Computed values

Mg2CdZnTe4 in P-4m2 (+1% biaxial strain in the (110) plane) was studied in r²SCAN, where its lattice parameter along the a axis equals 4.514 Å, its lattice parameter c equals 12.98 Å, its theoretical density equals 4.628 g cm⁻³, its mean NN distance equals 2.761 Å, its minimum distance from Mg to its nearest neighbors equals 2.792 Å and its longest Mg–X distance (X = first-shell neighbor) equals 2.800 Å.
Within r²SCAN, hexagonal Y2CN2O2 in No. 194 is found to have a lattice parameter along the a axis of 3.707 Å, a lattice parameter c of 16.37 Å, a theoretical density of 4.259 g cm⁻³ and a mean NN distance of 1.797 Å.
RbYS2 in P63/mmc was studied in r²SCAN, where its lattice parameter along the a axis equals 4.061 Å, its lattice parameter c equals 15.33 Å, its theoretical density equals 3.619 g cm⁻³ and its mean NN distance equals 2.909 Å.
Within r²SCAN, tetragonal PdNi2Ga in No. 123 (ε_biax = +1.6% in the (110) plane) is found to have a lattice parameter along the a axis of 3.657 Å, a lattice parameter c of 3.770 Å, a theoretical density of 9.670 g cm⁻³, a mean NN distance of 2.550 Å, a minimum distance from Ga to its nearest neighbors of 2.550 Å and a longest Ga–X distance (X = first-shell neighbor) of 2.626 Å.
Experiment gives CoGe2 (face-centered orthorhombic) a density of 7.5 g/cm³. CoGe2 in I4/mcm was studied in r²SCAN, where its lattice parameter along the a axis equals 5.708 Å, its lattice parameter c equals 5.035 Å, its theoretical density equals 8.268 g cm⁻³ and its mean NN distance equals 2.488 Å.
triclinic H3S2 in No. 1 was studied in HSE06+D3, where its lattice parameter along the a axis equals 4.210 Å, its cell length b equals 5.861 Å, its lattice parameter c equals 7.151 Å, its theoretical density equals 1.342 g cm⁻³, its mean NN distance equals 1.344 Å and its minimum distance from S to its nearest neighbors equals 1.337 Å.
monoclinic Y3N2 in No. 12 was studied in r²SCAN, where its lattice parameter along the a axis equals 6.050 Å, its cell length b equals 3.494 Å, its lattice parameter c equals 8.714 Å, its theoretical density equals 5.315 g cm⁻³, its mean NN distance equals 2.395 Å and its average bond length from Y to its 3 closest atoms equals 2.411 Å.
Within r²SCAN, tetragonal BaMgAu2Ga in No. 119 is found to have a lattice parameter along the a axis of 4.470 Å, a lattice parameter c of 12.01 Å, a theoretical density of 8.653 g cm⁻³ and a mean NN distance of 2.858 Å.